[r²SCAN] AlRu (Pm-3m), tensile axis ∥ [210], all other σ_ij = 0: transverse strain perpendicular to the loading direction and to [001] at 1% tensile strain = -0.2 %, transverse strain perpendicular to the loading direction and to [001] at 2.5% tensile strain = -0.5 %, transverse strain perpendicular to the loading direction and to [001] at 5% tensile strain = -1.0 %, transverse strain perpendicular to the loading direction and to [001] at 7.5% tensile strain = -1.5 %, transverse strain perpendicular to the loading direction and to [001] at 10% tensile strain = -2.0 %, transverse strain perpendicular to the loading direction and to [001] at 12.5% tensile strain = -2.6 %
[r²SCAN] Si (Fd-3m), interstitial V at the Lomer edge dislocation, Burgers vector 1/2⟨110⟩, line along ⟨110⟩, glide plane (001), core structure: 5/7 ring, one defect per 15.4 Å of line (remark: this method missed its lab check; may be much too strong, as the cell's other dislocations add to the shear; the clean core has a lower form, which was corrected for; the crystal between the cell's cores is strongly sheared): segregation energy from the bulk (charge state +1) to the dislocation core (charge state 0), Fermi level at mid-gap, sign chosen so that positive means attraction = 0.40 eV, E_b to the dislocation (q = +2, E_b > 0 attractive) = 0.35 eV, E_b to the dislocation (q = +1, E_b > 0 attractive) = 0.30 eV, E_b to the dislocation (q = 0, E_b > 0 attractive) = 0.59 eV
[r²SCAN] diffusion of the pair of substitutional In and a vacancy on Ni sites along the Σ5 (310)[001] symmetric tilt grain boundary in CsCl-type NiAl (remark: not checked against measurements): segregation energy referenced to the identical defect in bulk NiAl (negative values favor segregation) = -2.67 eV
[LAK ΔSCF on r2SCAN geometries] amorphous Ga-Zn oxide (Ga:Zn = 5:1), O atom (of a hydroxyl; neighbours Ga at 1.93 Å (which has 5 O), Ga at 2.11 Å (4 O); H at 0.968 Å; 0.97 Å from the defect) at interstitial H (charge -1; as a hydroxyl; nearest metals Ga at 2.4 Å, Ga at 2.6 Å, Zn at 2.7 Å, Ga at 3.0 Å and Ga at 3.2 Å) (remark: a learned potential made the glass; metals trap two of the electrons; includes a lasting rearrangement of the glass; without the cell's charged background, about 0.2 eV higher per unit of positive charge): ΔBE(O 1s) relative to the O mean in the defect-free film = 0.72 eV
[HSE] wurtzite GaN, Ag dopant on a Ga site, charge 0, spin 1, about Cs symmetry, nucleus: Ga with 4 N at 1.94 to 1.95 Å, 1.94 Å from the atom with the most spin, mean of 2 alike, the lower in axial coupling's size of 2 such: nuclear quadrupole coupling constant (NQCC) of gallium-69 = 8.42 MHz, quadrupolar asymmetry parameter η_Q = 0.07, net unpaired spin inside the atomic Voronoi polyhedron = -0.002 electrons, N_s↑ − N_s↓ in the atom's PAW sphere = -0.003 electrons, p-orbital spin population in the atom's PAW sphere = -0.005 electrons, N_d↑ − N_d↓ in the atom's PAW sphere = 0.005 electrons
[HSE] amorphous SiO2 on an amorphous InGaZnO4 substrate (structural model 2), O atom (bonded to 2 Si at 1.61 to 1.65 Å with an angle of 142°; 2.7 Å from the defect's centre; 1.0 Å into the amorphous SiO2 from the interface) at an O vacancy with added N (charge 0; spin moment 1 μB; 1.8 Å into the amorphous SiO2 from the interface) in a stack (remark: one small model of the interface): IAO-derived net atomic charge q(O) in the ground state = -0.91 e
[r2SCAN with HSE06 band edges] zinc-blende ZnS, Sb dopant on a Zn site (remark: a charge may not be stable; a further charge may be stable): highest stable defect charge state = 3 e
[ωB97M-V//ωB97X-D3(BJ)] gas-phase ion-pair formation e⁻ + InCl2(iPr-amd) → InCl2⁻ + iPr-amd⁺ (rearranged) + e⁻, iPr-amd: N,N'-diisopropylacetamidinato (remark: not checked against measurements): 0 K thermochemical limit for the reaction = 5.89 eV
[binary-encounter-Bethe (BEB) theory on Hartree-Fock orbitals with an ωB97M-V threshold] gaseous In(OiPr)3, name: triisopropoxoindium (remark: this method missed its lab check): maximum total ionisation cross section by electron impact = 32.4 Å²
[HSE06 on r2SCAN+rVV10 geometries] Mg and Hf co-doped wurtzite AlN (16.7% and 16.7% of cation sites, respectively), (0001) thin film, +1% epitaxial strain, one Al32Mg8Hf8N48 SQS supercell, lowest unconstrained path found for ferroelectric switching of 48 f.u. (remark: not checked against measurements): ferroelectric switching energy barrier = 56.0 meV per formula unit
[r²SCAN] Pca2₁ Hf0.5Zr0.5O2 with Y on 3.12% and P on 3.12% of the cation sites, fully relaxed, single Hf15Zr15YPO64 SQS (remark: not checked against measurements): K_VRH = 197 GPa, Hill shear modulus, G_H = 98 GPa
[optB88-vdW//rev-vdW-DF2] the reaction Ni(Cp)* + H* → Ni* + CpH* on Al-terminated Ni2Al3(10-11) (remark: the same calculation in rev-vdW-DF2 missed its lab check; the saddle is only one stage's, and another may be higher; DFT didn't follow the whole path): activation energy relative to the separately adsorbed reactants = 2.20 eV
[r2SCAN+rVV10] SiO2 on Si0.5Ge0.5(001) with the in-plane lattice parameter of the Si0.5Ge0.5 fixed to that of Si, Si dangling bond (backed by two Si and one Ge, a centre of the Pb family) near the interface, 0.9 Å into the Si0.5Ge0.5 from interface 1, total charge 0, reaction: Si• + HF → Si-F + H (remark: one path at one site in one model; the released atom ends up bonded, not free; an end point may not be fully relaxed; more than one step, with one saddle converged; not checked against measurements): transition-state energy relative to the isolated neutral dangling bond and gas-phase HF = 0.85 eV
[LAK on r2SCAN geometries] a-InGaZnO (In:Ga:Zn = 4:1:1), Zn atom (neighbours O at 1.88, 1.90 and 2.05 Å; nearest metal In at 2.90 Å; 1.92 Å from the defect) at an O vacancy with one H 3.5 Å away (charge 0; as H on metal; the missing O was bonded to 2 In, 1 Ga and 1 Zn; the metals nearest to the vacant site are Zn at 1.9 Å, In at 1.9 Å, Zn at 2.7 Å, In at 2.7 Å and In at 3.5 Å) (remark: not checked against measurements; a learned potential made the glass; it may ionize in a larger cell; the isotropic part lacks core polarization; this form is never the stable one in HSE06): ⁶⁷Zn isotropic hyperfine parameter A_iso = 216 MHz, smallest-magnitude principal value of the ⁶⁷Zn hyperfine tensor = 203 MHz, principal ⁶⁷Zn HFCC (middle in magnitude) = 208 MHz, largest-magnitude principal value of the ⁶⁷Zn hyperfine tensor = 236 MHz
[ωB97M-V//r2SCAN+rVV10] biaxially strained GaAs(110) (+3.0% in plane, otherwise clean), reaction CH3* + H* → CH4(g) (recombinative desorption) at two bonded surface atoms (Ga-CH3 and As-H), 1.44 nm² simulation cell (remark: not checked against measurements): E_rxn to fully separated products = -0.02 eV, E_rxn, adsorbed final state, no desorption = -0.24 eV, energy cost of desorbing the gaseous product from the surface = 0.22 eV
[ωB97X-D3(BJ)] post-reaction complex of the ligand exchange GaF3 + Ga(CH3)3 → Ga(CH3)F2 + Ga(CH3)2F in the gas phase, spin multiplicity 1: entropy minus the summed entropies of the isolated reactants, all at 1 bar and 298 K = -164.8 J/(mol K), r_F–Ga (extra reactant–reactant bond) = 1.99 Å, bond order (Mayer) of the additional F···Ga bonding interaction between the reactants = 0.43, sum of Hirshfeld charges on the atoms of the first reactant = -0.20 e